Calculated properties

Ga9Pd2Mg3 (Immm, orthorhombic); r2SCAN meta-GGA; partial DOS of Pd 4d states at EF per eV and Pd atom: 0.18; partial DOS of Ga 4s states at EF per eV and Ga atom: 0.042; partial DOS of Ga 4p states at EF per eV and Ga atom: 0.23
SnIn2PtIr2Y3 (Amm2, orthorhombic); r2SCAN meta-GGA; partial DOS of Y 4d states at EF per eV and Y atom: 0.80; partial DOS of Ir 5d states at EF per eV and Ir atom: 0.52; partial DOS of Pt 5d states at EF per eV and Pt atom: 0.24; partial DOS of In 5s states at EF per eV and In atom: 0.038; partial DOS of In 5p states at EF per eV and In atom: 0.69; partial DOS of Sn 5s states at EF per eV and Sn atom: 0.035
MnV5 (C2/m, monoclinic); r2SCAN meta-GGA; partial DOS of V 3d states at EF per eV and V atom: 0.93; partial DOS of Mn 3d states at EF per eV and Mn atom: 0.60
MgNi4Si6 (I-42m); r2SCAN meta-GGA; partial DOS of Ni 3d states at EF per eV and Ni atom: 0.25; partial DOS of Si 3p states at EF per eV and Si atom: 0.30
TiMnGa (P63/mmc); r2SCAN meta-GGA; partial DOS of Ti 3d states at EF per eV and Ti atom: 0.47; partial DOS of Mn 3d states at EF per eV and Mn atom: 0.29; partial DOS of Ga 4s states at EF per eV and Ga atom: 0.018; partial DOS of Ga 4p states at EF per eV and Ga atom: 0.22
Sn3Pd5Sr (Cmcm, orthorhombic); r2SCAN meta-GGA; partial DOS of Sr 4d states at EF per eV and Sr atom: 0.42; partial DOS of Pd 4d states at EF per eV and Pd atom: 0.25; partial DOS of Sn 5s states at EF per eV and Sn atom: 0.062; partial DOS of Sn 5p states at EF per eV and Sn atom: 0.57
FeMn4Nb (F-43m, cubic); r2SCAN meta-GGA; partial DOS of Nb 4d states at EF per eV and Nb atom: 0.45; partial DOS of Mn 3d states at EF per eV and Mn atom: 0.53; partial DOS of Fe 3d states at EF per eV and Fe atom: 1.02
Zn4ZrLa3 (P4/mmm, tetragonal); r2SCAN meta-GGA; partial DOS of La 5d states at EF per eV and La atom: 1.38; partial DOS of La 4f states at EF per eV and La atom: 0.16; partial DOS of Zr 4d states at EF per eV and Zr atom: 0.77; partial DOS of Zn 3d states at EF per eV and Zn atom: 0.015
Fe2Yb (P6_3/mmc, hexagonal); r2SCAN meta-GGA; partial DOS of Yb 5d states at EF per eV and Yb atom: 0.64; partial DOS of Yb 4f states at EF per eV and Yb atom: 1.00; partial DOS of Fe 3d states at EF per eV and Fe atom: 0.62
Zn6Ir (Fm-3m, cubic); r2SCAN meta-GGA; partial DOS of Ir 5d states at EF per eV and Ir atom: 0.47; partial DOS of Zn 3d states at EF per eV and Zn atom: 0.007
AuLaCaSi3 (Fmmm, orthorhombic); r2SCAN meta-GGA; partial DOS of Ca 3d states at EF per eV and Ca atom: 0.36; partial DOS of La 5d states at EF per eV and La atom: 1.20; partial DOS of La 4f states at EF per eV and La atom: 0.069; partial DOS of Au 5d states at EF per eV and Au atom: 0.11; partial DOS of Si 3p states at EF per eV and Si atom: 0.20
Bi6PdBa2 (P-3m1, trigonal); r2SCAN+rVV10; partial DOS of Ba 5d states at EF per eV and Ba atom: 0.60; partial DOS of Pd 4d states at EF per eV and Pd atom: 0.43; partial DOS of Bi 6s states at EF per eV and Bi atom: 0.067; partial DOS of Bi 6p states at EF per eV and Bi atom: 0.74
Sn4PtCa (P2_1/m, monoclinic); r2SCAN meta-GGA; partial DOS of Ca 3d states at EF per eV and Ca atom: 0.20; partial DOS of Pt 5d states at EF per eV and Pt atom: 0.22; partial DOS of Sn 5s states at EF per eV and Sn atom: 0.085; partial DOS of Sn 5p states at EF per eV and Sn atom: 0.33
TiU2S5 (Pnma, orthorhombic); r2SCAN meta-GGA; partial DOS of U 6d states at EF per eV and U atom: 0.067; partial DOS of U 5f states at EF per eV and U atom: 0.52; partial DOS of Ti 3d states at EF per eV and Ti atom: 0.47; partial DOS of S 3p states at EF per eV and S atom: 0.028
RhSb (Pnma, orthorhombic); r2SCAN meta-GGA; partial DOS of Rh 4d states at EF per eV and Rh atom: 0.45; partial DOS of Sb 5s states at EF per eV and Sb atom: 0.064; partial DOS of Sb 5p states at EF per eV and Sb atom: 0.20
AuBaGe (P6_3/mmc, hexagonal); r2SCAN meta-GGA; partial DOS of Ba 5d states at EF per eV and Ba atom: 0.49; partial DOS of Au 5d states at EF per eV and Au atom: 0.21; partial DOS of Ge 4s states at EF per eV and Ge atom: 0.030; partial DOS of Ge 4p states at EF per eV and Ge atom: 1.40
Lu4B3C4 (P-1, triclinic); r2SCAN meta-GGA; partial DOS of Lu 5d states at EF per eV and Lu atom: 0.21; partial DOS of Lu 4f states at EF per eV and Lu atom: 0.006; partial DOS of B 2p states at EF per eV and B atom: 0.11; partial DOS of C 2p states at EF per eV and C atom: 0.13
Mn2La3N6 (I4/mmm, tetragonal); r2SCAN meta-GGA; partial DOS of La 5d states at EF per eV and La atom: 0.073; partial DOS of La 4f states at EF per eV and La atom: 0.055; partial DOS of Mn 3d states at EF per eV and Mn atom: 0.39; partial DOS of N 2p states at EF per eV and N atom: 0.42
BiPd2Sr2 (Immm, orthorhombic); r2SCAN+rVV10; partial DOS of Sr 4d states at EF per eV and Sr atom: 0.25; partial DOS of Pd 4d states at EF per eV and Pd atom: 0.34; partial DOS of Bi 6s states at EF per eV and Bi atom: 0.030; partial DOS of Bi 6p states at EF per eV and Bi atom: 0.59
Mg3Hf2NbN6 (C2/m); r2SCAN meta-GGA; partial DOS of Hf 5d states at EF per eV and Hf atom: 0.17; partial DOS of Nb 4d states at EF per eV and Nb atom: 0.95; partial DOS of N 2p states at EF per eV and N atom: 0.084
Sr2Ni17 (R-3m); r2SCAN meta-GGA; partial DOS of Sr 4d states at EF per eV and Sr atom: 0.17; partial DOS of Ni 3d states at EF per eV and Ni atom: 0.95
Pt4Rh5Ni (P4/mmm, tetragonal); r2SCAN meta-GGA; partial DOS of Ni 3d states at EF per eV and Ni atom: 0.91; partial DOS of Rh 4d states at EF per eV and Rh atom: 1.49; partial DOS of Pt 5d states at EF per eV and Pt atom: 1.13
MoV15 (Cmmm, orthorhombic); r2SCAN meta-GGA; partial DOS of V 3d states at EF per eV and V atom: 1.33; partial DOS of Mo 4d states at EF per eV and Mo atom: 0.44
Au3Mg2Sc (P4/mmm, tetragonal); r2SCAN meta-GGA; partial DOS of Sc 3d states at EF per eV and Sc atom: 0.83; partial DOS of Au 5d states at EF per eV and Au atom: 0.063